| compound | functional | distance to the closest Cu atom at the transition state for the easiest surface hop [Å] | height above the topmost atom of the clean surface at the saddle point of the lowest-barrier hop [Å] | Bader charge at the transition state of the lowest-barrier hop [e] | unsigned Hirshfeld spin moment of the adatom in the transition state for the easiest hop [μ_B] |
|---|---|---|---|---|---|
| single lead atom on the (110) face of copper | r²SCAN+rVV10 | 2.56 | 1.61 | 0.29 | 0.00 |